Task: estimate the SevenNet-l3i5 (machine-learned potential) result for rhombohedral RbPtF₆ in R3̄m, #166.
Answer: bulk modulus 14 GPa

Q: What does N12 give for hexagonal Li₂Be₂PAs in P6̄m2, #187?
A: The bulk modulus is 55 GPa.

When MgF2 (P42/mnm) is measured, the bulk modulus is 99.6 GPa (rutile, isothermal, converted from adiabatic, ultrasonic).
Task: estimate the PBEsol result for rutile MgF2 in P42/mnm.
Answer: bulk modulus 102 GPa

Task: estimate the SevenNet-0 (machine-learned potential) result for orthorhombic GaSc₂AlN₄ in Pmmm, #47.
Answer: bulk modulus 226 GPa

Q: What does SevenNet-l3i5 (machine-learned potential) give for tetragonal Zr₄RuPd in P4/mmm, #123 (remark: doubtful: it relaxed to a cell whose proportions differ from the given one's by over 8%)?
A: The bulk modulus is 104 GPa.

Task: estimate the HSE06 result for tetragonal BaIr₂As₂ in I4/mmm, #139.
Answer: bulk modulus 96 GPa

Q: What does PBEsol give for hexagonal WNi₂ in P6/mmm, #191?
A: The bulk modulus is 281 GPa.

Task: estimate the r2SCAN result for orthorhombic CuHg₂BSe₂S₂ in Pmn2₁, #31.
Answer: bulk modulus 69 GPa

Q: What does PBEsol give for cubic Rb₂AuI in Fm3̄m, #225?
A: The bulk modulus is 14 GPa.

Q: What does MACE-MPA-0 (machine-learned potential) give for MoSiB4 in P6/mmm?
A: The bulk modulus is 186 GPa.

Experimentally, CsF (Fm-3m) has a bulk modulus of 23.5 GPa (NaCl structure, 298 K, adiabatic).
Task: estimate the PBEsol result for rock-salt CsF.
Answer: bulk modulus 26 GPa

Q: What does rVV10 give for trigonal ZrTaSe₂Te₂ in P3m1, #156?
A: The bulk modulus is 35 GPa.